Simulation summary

Q: What does ωB97X-D3(BJ) give for the gas-phase formation of Nb(C2H5)Cl4 and Zn(C2H5)Cl from NbCl5 and Zn(C2H5)2 via ligand exchange?
A: The Nb-C bond length in the first product (bond formed by the reaction) is 2.14 Å, the Mayer bond order of the first product's new niobium–carbon bond is 1.08, the partial atomic charge (Hirshfeld) on Nb in product 1 is 0.74 e, the new Zn–Cl bond length in the second product is 2.11 Å, the Mayer bond order of the new Zn-Cl bond in the second product is 1.02 and the Hirshfeld charge of the zinc atom in the second product is 0.50 e.

Task: estimate the PBE0-D3(BJ) result for gaseous Nb(vinyl)F4.
Answer: interatomic distance between the central niobium atom and the carbon atom of the ligand 2.119 Å, min. d(Nb-F) (central atom–ligand) 1.841 Å, max. Nb-F bond length (central atom to ligand) 1.868 Å, IAO net atomic charge on the central niobium atom 2.02 e and Bader charge of the central Nb atom 2.88 e

Task: estimate the ωB97X-D3(BJ) result for the formation of Nb(SiH2CH3)(CH3)2Cl2 from Nb(CH3)3Cl2 and SiH2 via gas-phase insertion.
Answer: Nb–C distance in the product (broken bond) 3.50 Å, Mayer bond order of the broken Nb-C bond in the product 0.03, interatomic distance R(Nb-Si) of the newly created bond in the product 2.55 Å, Mayer bond order (MBO) of the newly formed Nb–Si bond in the product 0.95, interatomic distance R(Si-C) of the newly created bond in the product 1.88 Å and Mayer bond order (MBO) of the newly formed Si–C bond in the product 1.11

Task: estimate the ωB97X-D3(BJ) result for gaseous NbMe4⁺ (singlet, cation of: tetramethylniobium).
Answer: Nb–C interatomic distance (central atom to ligand) 2.073 Å, θ_min(C–Nb–C) 109 ° and max. bond angle C-Nb-C 110 °

Q: What does ωB97X-D3(BJ) give for gaseous NbMe2 (name: dimethylniobium)?
A: The Nb–C interatomic distance (central atom to ligand) is 2.153 Å and the C–Nb–C angle is 128 °.

Q: What does ωB97X-D3(BJ) give for the gas-phase formation of Nb(C2H5)Cl4 and Al(C2H5)2Cl from NbCl5 and Al(C2H5)3 via ligand exchange?
A: The Nb-C bond length in the first product (bond formed by the reaction) is 2.14 Å, the Mayer bond order of the first product's new niobium–carbon bond is 1.08, the partial atomic charge (Hirshfeld) on Nb in product 1 is 0.74 e, the new Al–Cl bond length in the second product is 2.11 Å, the Mayer bond order of the new Al-Cl bond in the second product is 1.14 and the Hirshfeld charge of the aluminum atom in the second product is 0.56 e.

Task: estimate the ωB97X-D3(BJ) result for gaseous NbEtCl4 (name: tetrachloro(ethyl)niobium).
Answer: Nb–C interatomic distance (central atom to ligand) 2.139 Å, shortest centre–ligand Nb–Cl bond distance 2.254 Å, maximum centre-to-ligand Nb–Cl distance 2.309 Å, smallest C–Nb–Cl bond angle 84 °, largest C–Nb–Cl bond angle 120 ° and θ_min(Cl–Nb–Cl) 92 °

Task: estimate the ωB97X-D3(BJ) result for the gas-phase formation of Nb(C2H5)Br4 and Al(C2H5)2Br from NbBr5 and Al(C2H5)3 via ligand exchange.
Answer: Nb-C bond length in the first product (bond formed by the reaction) 2.14 Å, Mayer bond order of the first product's new niobium–carbon bond 1.10, partial atomic charge (Hirshfeld) on Nb in product 1 0.65 e, new Al–Br bond length in the second product 2.27 Å, Mayer bond order of the new Al-Br bond in the second product 1.12 and Hirshfeld charge of the aluminum atom in the second product 0.54 e

Q: What does ωB97X-D3(BJ) give for the gas-phase formation of Nb(C2H5)F4 and Zn(C2H5)F from NbF5 and Zn(C2H5)2 via ligand exchange?
A: The Nb-C bond length in the first product (bond formed by the reaction) is 2.12 Å, the Mayer bond order of the first product's new niobium–carbon bond is 1.07, the partial atomic charge (Hirshfeld) on Nb in product 1 is 1.04 e, the new Zn–F bond length in the second product is 1.76 Å, the Mayer bond order of the new Zn-F bond in the second product is 0.79 and the Hirshfeld charge of the zinc atom in the second product is 0.56 e.

Q: What does ωB97X-D3(BJ) give for the TS of the protolysis Nb(CH3)3Cl2(g) + HCl(g) → Nb(CH3)2Cl3(g) + CH4(g) (on the singlet surface)?
A: The bond-breaking Nb···C distance is 2.31 Å, the MBO of the breaking Nb–C bond is 0.81, the bond-breaking H···Cl distance is 1.47 Å, the MBO of the breaking H–Cl bond is 0.58, the incipient Nb–Cl bond distance is 2.82 Å and the Mayer's bond order for the nascent niobium-chlorine bond is 0.41.